Crystal; Symmetry; Case; Functional; Electron affinity [eV]; measured
Sb2Te3; R-3m; sheet, 1 layer; HSE06; 3.99; -
TiSiC2(11-20) slab; P3m1; 9.7 Å thick film; PBE; 3.29; -
moganite (SiO2); -; (001) face, 13.7 Å thick film; HSE06@PBE; 4.07; SiO2 (amorphous): electron affinity = 0.9 eV (300 K, approximate)
Al2GaP3(11-20) slab; P3m1; 7.7 Å thick film; HSE06@PBE; 4.07; -
GeAsSe; Pnna; sheet, 1 layer; PBE+D3(BJ); 3.74; -
ordered MoTe0.5S1.5; -; isolated sheet; RPBE; 3.71; -
ordered In0.25Ga0.25Al0.5N(010) slab; Cm; 4.9 Å thick film; PBE; 4.31; -
ordered Ge0.5Si0.5CrSe3; -; isolated sheet; PBEsol; 4.81; -